First-principles data

Calculations on La2RhAl4Ge2 (I4/mmm) (no spin) with r²SCAN yield a volume of 21 Å³ per atom.
With r²SCAN, we obtain for Ba4Ti3O10 (Fmm2) a volume of 14 Å³ per atom.